DFT results

formula, symmetry, case, method, result
wurtzite ZnO, P6₃mc, "Cu_Zn–Hᵢ, charge +1, spin 1/2, about Cs symmetry, nucleus: Zn with 4 O at 1.97 to 2.02 Å, 3.56 Å from the atom with the most spin", HSE06 hybrid DFT, quadrupole coupling eQVzz/h of ⁶⁷Zn 6.55 MHz; field-gradient asymmetry η 0.63; net spin on the atom (in its Voronoi cell) 0.004 electrons; net p spin on the atom (in its PAW sphere) 0.002 electrons; net d spin on the atom (in its PAW sphere) 0.002 electrons
InGaZnO₄, P2/m, "N_O–Zn_Ga, Ga and Zn ordered in rows, charge +3, spin 1/2, on the O site with 1 Ga and 3 In at a mean 2.15 Å, about C1 symmetry, nucleus: Zn with 4 O at 1.94 to 2.19 Å, 3.01 Å from the atom with the most spin", r2SCAN on HSE06 geometries, quadrupole coupling eQVzz/h of ⁶⁷Zn 27.9 MHz; net spin on the atom (in its Voronoi cell) 0.016 electrons